monoclinic TaFeLaCaO$_{6}$ [Pc], calculated at 600 K | r²SCAN+U | lattice thermal conductivity (k$_{L}$): 1.8 W m⁻¹ K⁻¹ | isotopically pure lattice thermal conductivity: 1.8 W m⁻¹ K⁻¹ | κ$_{L}$ at 100 nm grain size: 1.6 W m⁻¹ K⁻¹ | thermal diffusivity due to phonons: 0.59 mm²/s | isochoric heat capacity per unit volume: 3.10 MJ/(m³ K) | heat-capacity-weighted mean anharmonic linewidth relative to frequency (%): 6.9
USb [Pm-3m] | r²SCAN+rVV10 | single-axis rms displacement u$_{rms}$ (U, 298 K): 0.086 Å | single-axis rms displacement u$_{rms}$ (Sb, 298 K): 0.083 Å
triclinic GaMn$_{2}$MgO$_{6}$ [P1] | r²SCAN+U | rms displacement u$_{rms}$ of Ga along [100] at T = 298 K: 0.060 Å | rms displacement of Ga along the b axis at 298 K: 0.062 Å | rms displacement of Ga along c at 298 K: 0.063 Å | rms displacement u$_{rms}$ of O along [100] at T = 298 K: 0.068 Å | rms displacement of O along the b axis at 298 K: 0.067 Å | rms displacement of O along c at 298 K: 0.071 Å
melilite-type ZnCa$_{2}$Ge$_{2}$O$_{7}$ | r2SCAN | mean ε$_{∞}$: 3.13